First-principles data

crystal & case & theory & remark & initial-state ΔBE(O 1s) vs. the O mean in the defect-free film [eV] & initial-state chemical shift of the O 1s XPS binding energy from the same atom's defect-free value [eV] \\
\hline
low-density a-InGaZnO$_{4}$ model with ρ = 5.24 g·cm⁻³ & O atom (bonded to 1 In, 1 Ga and 1 Zn; 3.06 Å from the defect) at an O vacancy holding one H (charge -1; as H on metal; the missing O was bonded to 2 In and 1 Ga; nearest metals Ga at 1.8 Å, In at 2.2 Å, In at 2.5 Å, Ga at 3.2 Å and In at 3.5 Å) & DFT-r2SCAN & not checked against measurements; a learned potential made the glass; metals trap two of the electrons, and in HSE06 such forms are almost never as stable as charge +1; includes a lasting rearrangement of the glass; without the cell's charged background, about 0.2 eV higher per unit of positive charge; with the core hole its sign may differ & 0.06 & 0.19 \\